We ran r²SCAN on La₂Sc₃Sn₄ (space group P2₁/c, No. 14) and found that its plasma frequency is 1.75 eV, its rms Fermi velocity ⟨v_F²⟩^(1/2) is 2.34 ×10⁵ m/s, its λ × ρ_0 is 39.8 ×10⁻¹⁶ Ω m², its lowest free-carrier plasma energy is 1.31 eV, its plasma frequency along the direction where it is highest is 2.02 eV and its resistivity × MFP along the best axis is 32.0 ×10⁻¹⁶ Ω m².
We ran r²SCAN on V₅Mo₆Al (space group Cmmm, No. 65) and found that its plasma frequency is 3.66 eV, its rms Fermi velocity ⟨v_F²⟩^(1/2) is 3.07 ×10⁵ m/s, its λ × ρ_0 is 12.8 ×10⁻¹⁶ Ω m², its lowest free-carrier plasma energy is 3.00 eV, its plasma frequency along the direction where it is highest is 4.21 eV and its resistivity × MFP along the best axis is 10.4 ×10⁻¹⁶ Ω m².
When La4ZnGeO (space group Cmcm) is calculated with r²SCAN, the plasma frequency is 2.37 eV, the rms Fermi velocity ⟨v_F²⟩^(1/2) is 2.70 ×10⁵ m/s, the λ × ρ_0 is 24.9 ×10⁻¹⁶ Ω m², the lowest free-carrier plasma energy is 2.26 eV, the plasma frequency along the direction where it is highest is 2.52 eV and the resistivity × MFP along the best axis is 22.4 ×10⁻¹⁶ Ω m².
When SnBi₃Sb₄ (space group Amm2, No. 38) is calculated with r²SCAN+rVV10, the plasma frequency is 4.97 eV, the rms Fermi velocity ⟨v_F²⟩^(1/2) is 8.84 ×10⁵ m/s, the λ × ρ_0 is 20.3 ×10⁻¹⁶ Ω m², the lowest free-carrier plasma energy is 2.36 eV, the plasma frequency along the direction where it is highest is 7.62 eV and the resistivity × MFP along the best axis is 10.0 ×10⁻¹⁶ Ω m².
We ran r²SCAN on MnRh₆Al₅ (space group Cmmm, No. 65) and found that its plasma frequency is 3.96 eV, its rms Fermi velocity ⟨v_F²⟩^(1/2) is 7.19 ×10⁵ m/s, its λ × ρ_0 is 24.8 ×10⁻¹⁶ Ω m², its lowest free-carrier plasma energy is 3.64 eV, its plasma frequency along the direction where it is highest is 4.28 eV and its resistivity × MFP along the best axis is 21.3 ×10⁻¹⁶ Ω m².
We ran r²SCAN on Hf₄Rh₅In (space group P4/mmm, No. 123) and found that its plasma frequency is 4.88 eV, its rms Fermi velocity ⟨v_F²⟩^(1/2) is 4.93 ×10⁵ m/s, its λ × ρ_0 is 10.5 ×10⁻¹⁶ Ω m², its lowest free-carrier plasma energy is 1.96 eV, its plasma frequency along the direction where it is highest is 5.82 eV and its resistivity × MFP along the best axis is 7.51 ×10⁻¹⁶ Ω m².
We ran r²SCAN on Y₃NiPd₂In₃ (space group P6̄2m, No. 189) and found that its plasma frequency is 3.71 eV, its rms Fermi velocity ⟨v_F²⟩^(1/2) is 3.56 ×10⁵ m/s, its λ × ρ_0 is 15.1 ×10⁻¹⁶ Ω m², its lowest free-carrier plasma energy is 2.98 eV, its plasma frequency along the direction where it is highest is 4.86 eV and its resistivity × MFP along the best axis is 9.97 ×10⁻¹⁶ Ω m².
We ran r²SCAN on YZr₇ (space group Fm3̄m, No. 225) and found that its plasma frequency is 5.57 eV, its rms Fermi velocity ⟨v_F²⟩^(1/2) is 4.40 ×10⁵ m/s and its λ × ρ_0 is 7.35 ×10⁻¹⁶ Ω m².
When Tc₂N (space group P6₃/mmc, No. 194) is calculated with r²SCAN, the plasma frequency is 5.37 eV, the rms Fermi velocity ⟨v_F²⟩^(1/2) is 5.09 ×10⁵ m/s, the λ × ρ_0 is 9.19 ×10⁻¹⁶ Ω m², the lowest free-carrier plasma energy is 5.36 eV, the plasma frequency along the direction where it is highest is 5.39 eV and the resistivity × MFP along the best axis is 9.14 ×10⁻¹⁶ Ω m².
We ran r²SCAN on Ti₄PdCu (space group Cmmm, No. 65) and found that its plasma frequency is 3.62 eV, its rms Fermi velocity ⟨v_F²⟩^(1/2) is 3.57 ×10⁵ m/s, its λ × ρ_0 is 15.2 ×10⁻¹⁶ Ω m², its lowest free-carrier plasma energy is 3.41 eV, its plasma frequency along the direction where it is highest is 3.87 eV and its resistivity × MFP along the best axis is 12.8 ×10⁻¹⁶ Ω m².
We ran r²SCAN on Y₂Au₄Al (space group R3̄m, No. 166) and found that its plasma frequency is 3.85 eV, its rms Fermi velocity ⟨v_F²⟩^(1/2) is 5.27 ×10⁵ m/s, its λ × ρ_0 is 20.2 ×10⁻¹⁶ Ω m², its lowest free-carrier plasma energy is 3.31 eV, its plasma frequency along the direction where it is highest is 4.10 eV and its resistivity × MFP along the best axis is 19.1 ×10⁻¹⁶ Ω m².
We ran r²SCAN on Sc₈CoAu₂ (space group C2/m, No. 12) and found that its plasma frequency is 1.15 eV, its rms Fermi velocity ⟨v_F²⟩^(1/2) is 1.46 ×10⁵ m/s, its λ × ρ_0 is 59.9 ×10⁻¹⁶ Ω m², its lowest free-carrier plasma energy is 1.02 eV, its plasma frequency along the direction where it is highest is 1.32 eV and its resistivity × MFP along the best axis is 49.4 ×10⁻¹⁶ Ω m².
We ran r²SCAN on Fe2Ge3 (space group R-3c) and found that its plasma frequency is 1.83 eV, its rms Fermi velocity ⟨v_F²⟩^(1/2) is 1.55 ×10⁵ m/s, its λ × ρ_0 is 30.5 ×10⁻¹⁶ Ω m², its lowest free-carrier plasma energy is 1.50 eV, its plasma frequency along the direction where it is highest is 1.98 eV and its resistivity × MFP along the best axis is 23.7 ×10⁻¹⁶ Ω m².
We ran r²SCAN+rVV10 on CuMn₂Te₄ (space group Fd3̄m, No. 227) and found that its plasma frequency is 3.19 eV, its rms Fermi velocity ⟨v_F²⟩^(1/2) is 4.98 ×10⁵ m/s, its λ × ρ_0 is 25.5 ×10⁻¹⁶ Ω m² and its spin polarization of the current is 79 %.
When NbPd6Cu (space group P4/mmm) is calculated with r²SCAN, the plasma frequency is 3.91 eV, the rms Fermi velocity ⟨v_F²⟩^(1/2) is 3.55 ×10⁵ m/s, the λ × ρ_0 is 13.1 ×10⁻¹⁶ Ω m², the lowest free-carrier plasma energy is 3.84 eV, the plasma frequency along the direction where it is highest is 4.05 eV and the resistivity × MFP along the best axis is 11.0 ×10⁻¹⁶ Ω m².
When RhPtGa₄ (space group I4₁/amd, No. 141) is calculated with r²SCAN, the plasma frequency is 6.78 eV, the rms Fermi velocity ⟨v_F²⟩^(1/2) is 8.59 ×10⁵ m/s, the λ × ρ_0 is 9.71 ×10⁻¹⁶ Ω m², the lowest free-carrier plasma energy is 6.77 eV, the plasma frequency along the direction where it is highest is 6.81 eV and the resistivity × MFP along the best axis is 9.57 ×10⁻¹⁶ Ω m².
We ran r²SCAN on Y₈C₃As₂ (space group C2/m, No. 12) and found that its plasma frequency is 1.55 eV, its rms Fermi velocity ⟨v_F²⟩^(1/2) is 2.18 ×10⁵ m/s, its λ × ρ_0 is 48.5 ×10⁻¹⁶ Ω m², its lowest free-carrier plasma energy is 1.29 eV, its plasma frequency along the direction where it is highest is 1.71 eV and its resistivity × MFP along the best axis is 41.8 ×10⁻¹⁶ Ω m².
When Cu5Ag (space group Cmmm) is calculated with r²SCAN, the plasma frequency is 8.60 eV, the rms Fermi velocity ⟨v_F²⟩^(1/2) is 11.2 ×10⁵ m/s, the λ × ρ_0 is 7.76 ×10⁻¹⁶ Ω m², the lowest free-carrier plasma energy is 8.44 eV, the plasma frequency along the direction where it is highest is 8.87 eV and the resistivity × MFP along the best axis is 7.62 ×10⁻¹⁶ Ω m².
When Ba₂Pt₆GaSn (space group C2/m, No. 12) is calculated with r²SCAN, the plasma frequency is 2.84 eV, the rms Fermi velocity ⟨v_F²⟩^(1/2) is 4.58 ×10⁵ m/s, the λ × ρ_0 is 31.6 ×10⁻¹⁶ Ω m², the lowest free-carrier plasma energy is 1.96 eV, the plasma frequency along the direction where it is highest is 3.45 eV and the resistivity × MFP along the best axis is 23.9 ×10⁻¹⁶ Ω m².
We ran r²SCAN on Zr₄C₃N (space group Pm3̄m, No. 221) and found that its plasma frequency is 4.70 eV, its rms Fermi velocity ⟨v_F²⟩^(1/2) is 7.70 ×10⁵ m/s and its λ × ρ_0 is 17.3 ×10⁻¹⁶ Ω m².
We ran r²SCAN+rVV10 on Ti₃TaSe₈ (space group R3̄m, No. 166) and found that its plasma frequency is 2.73 eV, its rms Fermi velocity ⟨v_F²⟩^(1/2) is 3.96 ×10⁵ m/s, its λ × ρ_0 is 27.7 ×10⁻¹⁶ Ω m², its lowest free-carrier plasma energy is 1.09 eV, its plasma frequency along the direction where it is highest is 3.25 eV and its resistivity × MFP along the best axis is 19.8 ×10⁻¹⁶ Ω m².
When Cu₂ZnAl (space group P4/mmm, No. 123) is calculated with r²SCAN, the plasma frequency is 8.13 eV, the rms Fermi velocity ⟨v_F²⟩^(1/2) is 13.5 ×10⁵ m/s, the λ × ρ_0 is 10.2 ×10⁻¹⁶ Ω m², the lowest free-carrier plasma energy is 8.05 eV, the plasma frequency along the direction where it is highest is 8.17 eV and the resistivity × MFP along the best axis is 10.0 ×10⁻¹⁶ Ω m².
When LaRh4In6 (space group I-42m) is calculated with r²SCAN, the plasma frequency is 2.72 eV, the rms Fermi velocity ⟨v_F²⟩^(1/2) is 3.48 ×10⁵ m/s, the λ × ρ_0 is 24.5 ×10⁻¹⁶ Ω m², the lowest free-carrier plasma energy is 2.23 eV, the plasma frequency along the direction where it is highest is 2.93 eV and the resistivity × MFP along the best axis is 21.5 ×10⁻¹⁶ Ω m².
We ran r²SCAN on Sr₂IrAgN (space group P4/mmm, No. 123) and found that its plasma frequency is 4.74 eV, its rms Fermi velocity ⟨v_F²⟩^(1/2) is 7.23 ×10⁵ m/s, its λ × ρ_0 is 16.6 ×10⁻¹⁶ Ω m², its lowest free-carrier plasma energy is 3.24 eV, its plasma frequency along the direction where it is highest is 6.82 eV and its resistivity × MFP along the best axis is 8.88 ×10⁻¹⁶ Ω m².